Simulation summary

Calculations on an O atom (bonded to 2 Si at 1.61 to 1.62 Å with an angle of 141°; 2.0 Å from the defect's centre; 1.8 Å into the amorphous SiO2 from the interface) at a Si dangling bond (backed by two O and one Si) with added F (charge 0; 1.7 Å into the amorphous SiO2 from the interface) in a stack of SiO2-covered Si(110) with HSE (remark: one small model of the interface) yield an O IAO charge (ground state) of -0.91 e.

With RPBE//rev-vdW-DF2, we obtain for BH3 on the (111) face of iridium precovered by N,N′-dimethylacetamidinate at 2.5 per nm² (1.61 nm² cell, Me-amd: N,N'-dimethylacetamidinate) (remark: the same calculation in rev-vdW-DF2 missed its lab check on clean surfaces) an adsorption energy ΔE_ads (exothermic negative) of -2.03 eV.

With RPBE//r2SCAN+rVV10, we obtain for the reaction O-H* + TaF5 → O-TaF4* + HF (first ligand exchange) on hydroxylated monoclinic HfO2(-111), with 2.3 terminal OH and 2.3 bridging OH per nm² (1.31 nm² cell) (remark: r2SCAN+rVV10 missed its lab check on barriers; a higher saddle may lie on the way; a lower path may exist) an activation energy from the adsorbed state of 1.10 eV, an energy of the transition state with respect to the infinitely separated reactants of -0.38 eV, a reverse barrier from an intermediate of 0.71 eV and an overall activation energy (maximum energy increase from any state to any later state, including desorption) of 1.31 eV.

Calculations on a H_i-H_i pair in sphalerite zinc telluride (charge 0, nearly D2d symmetry, local vibrational mode: the 3rd highest of 4, mainly a rattling of the whole H2 molecule) with RPBE at r2SCAN's lattice yield a harmonic vibrational frequency (64-site supercell, single k-point) of 518 1/cm.

Calculations on Ba on Zr's site in monoclinic ZrO2 (space group P21/c) (net spin 1 μB at charge +1 and 0 μB at charge 0) with DD-r2SCAN (remark: the same atoms are lower as another defect; such values missed their lab check) yield an effective phonon energy ħΩ in charge state +1, along the +1/0 configuration coordinate of 37 meV, a lattice relaxation energy in charge state 0, starting from the relaxed structure of charge state +1 of 1.46 eV, a Huang–Rhys factor in charge state 0, starting from the geometry of charge state +1 of 33, an effective phonon energy ħΩ in charge state 0, along the +1/0 configuration coordinate of 40 meV and a PL band width W(0 K) for electron capture by the +1 state of 0.63 eV.

With r2SCAN+rVV10//rev-vdW-DF2, we obtain for the reaction ScCp2Cl* → ScCpCl* + (Cp)* on Al/Sc-terminated Al3Sc(111) precovered with 5.4 C2H5 per nm² (lateral cell area: 2.03 nm²) (remark: the same calculation in rev-vdW-DF2 missed its lab check on clean surfaces' barriers; the layer rearranges into a higher form than its reference, and a lower one may exist; it binds differently on the clean surface; DFT didn't follow the whole path; the clean surface's value is doubtful) a difference in gas-referenced transition-state energy between the covered and clean surfaces (covered − clean) of 3.35 eV.

Calculations on the Si-O bond-breaking step in the wet etch of Si(OSiH3)(CH3)2-OSiH3 (cluster model of an organosilicate low-k dielectric) by aqueous HF2⁻ with NH4⁺ (3 additional explicit water molecules, 1 M preassociated etchant, alternative associative pathway, not the lowest path found) with LC-ωPBE-D3(BJ)/SMD//B3LYP-D4 (remark: this method missed its lab check) yield a Gibbs free energy barrier at 25 °C (largest rise from the reactants or any preceding minimum) of 85.5 kJ mol⁻¹.

Calculations on Ga on Si's site next to a vacancy of Si in 4H-SiC (space group P63mc) (on the hexagonal site of Si and the hexagonal site of Si, net spin 2 μB at charge -1 and 3 μB at charge -2) with r²SCAN (remark: the same atoms are lower as another defect; the spin is unsure; may be a broken-symmetry spin state; the pair isn't bound at some charges; such energies were too low in their lab check) yield a vertical transition energy for radiative electron capture, initial charge state -1 of 1.04 eV, a vertical optical transition energy for electron ionization at q = -2 of 1.46 eV, a vertical emission energy for recombination of a valence band hole with the defect in charge state -2 of 1.15 eV and a vertical hole photoionization energy of the defect in charge state -1 of 1.57 eV.

Calculations on the reaction Mg(acnac)2* → Mg vacancy + Mg(acnac)2(g) (acnac = 4-iminopent-2-en-2-olate) at a top Mg atom (originally bonded to 5 F) on MgF2(110) (A = 1.58 nm² per surface cell) with RPBE//r2SCAN+rVV10 (remark: not checked against measurements; a state may be metastable) yield a desorption energy (E_des) of the etch product of 0.51 eV.

Calculations on a Ga atom (bonded to 4 O at 1.79 to 1.89 Å) (the higher in coupling of 2 such) in amorphous In-Ga oxide (In:Ga = 1:1) (defect-free, quenched sample 5) with LAK on r2SCAN geometries (remark: such values missed their lab check; a learned potential made the glass) yield a ⁷¹Ga QCC (C_Q) of -15.5 MHz.

Calculations on an ordered monolayer of the thiol C6HF5S (R-SH → RS* + ½ H2, R = pentafluorophenyl) on bare Mo(110) surface (Γ = 2.86 molecules nm⁻², 1/cell) with optB88-vdW on rev-vdW-DF2 geometries (remark: this kind of calculation missed its lab check; such changes were mostly too negative; noisy by about 0.05 eV; a packing with broken molecules is lower, so the layer may not last) yield a coating-induced work function change of 0.13 eV.

With r²SCAN, we obtain for a Zn atom (bonded to 5 O; 2.81 Å from the defect) at interstitial H (charge -1; as H on metal; nearest metals In at 1.9 Å, In at 2.0 Å, Zn at 2.8 Å, In at 2.9 Å and Zn at 3.1 Å) in amorphous ternary oxide containing indium and zinc in a mole ratio of 1 to 2 (remark: not checked against measurements; a learned potential made the glass; usually not the lowest form at this charge; without the cell's charged background, about 0.2 eV higher per unit of positive charge; with the core hole its sign may differ) an initial-state Zn 1s core-level shift (CLS) from the mean Zn binding energy in the defect-free film of -0.61 eV and a Zn 1s binding energy shift without final-state effects, relative to the same atom in the absence of the defect of -0.05 eV.

With r2SCAN+rVV10, we obtain for Sr-doped monoclinic Hf0.5Zr0.5O2 (P21/c) with Sr on 3.12% of cation sites and charge-compensating vacancies on 1.56% of O sites (-3% biaxial strain relative to the polar phase's (001) plane, lowest-energy orientation for this phase, one Zr16Hf15SrO63 SQS cell) (remark: not checked against measurements) a relative energy with respect to the ferroelectric Pca2_1 film of -15.9 meV per formula unit.

Calculations on an unsupported nanowire of diameter 0.78 nm with its axis along [100], made of trimolybdenum silicide (Mo3Si) (space group Pm-3n, No. 223) (16 atoms per unit cell, composition Mo12Si4) with PBEsol on rescaled r2SCAN geometries yield a highest atom-resolved magnetic moment of 0.27 μ_B, a minimum atomic magnetic moment m_min (negative when opposite to the largest moment) of -0.03 μ_B and a sum of local magnetic moments per 16-atom cell of 1.26 μ_B.

With PBEsol ΔSCF on r2SCAN+rVV10 geometries, we obtain for a surface Al atom (bonded to 7 Al, and to Cl and W of the adsorbate; 0.3 Å above the adsorbate-free surface's top heavy atom) beside intact adsorbed WCl5 on bare Al(111) (coverage 0.91 per nm²) (remark: its lab check passed, but had no case like this; may be in another magnetic state) a BE(Al 2p3/2) relative to the Fermi edge with single-line experimental calibration of 73.06 eV and a binding energy offset of the aluminum 2p3/2 photoemission peak from the substrate's own peak of 0.42 eV.

Calculations on the band of the bend of OH bonded to three La (the highest in wavenumber of 3 such; one mode per cell) at the reacting site after the step O-HfCl3* + H2O → O-HfCl2(OH)* + HCl (earlier: HfCl4 binds at O-H and loses Cl as HCl) on hydroxylated h-La2O3(0001) (10.0 OH nm⁻²) (A_cell = 1.2 nm²) with r2SCAN+rVV10 (remark: not checked against measurements; one of several forms of this termination; the product may have lower forms) yield an out-of-plane IR intensity per cell of 0.2 km/mol.